Simulation summary

rMS-RPBEl predicts that ZnPd3Mg4 (space group R-3m, no. 166) (remark: doubtful: it includes the strain energy of another functional's geometry) has an energy of formation of -0.57 eV/atom.